Crystal & Case & Functional & Remark & Quadrupole coupling C_Q of ⁶⁷Zn [MHz] \\
\hline
melt-quenched amorphous InGaZnO4 (quench rate 3 K/ps) & Zn atom (bonded to 5 O at 1.96 to 2.40 Å), quenched, defect-free, sample ID 2 & r2SCAN with semicore states & such values missed their lab check; a learned potential made the glass & -28.7 \\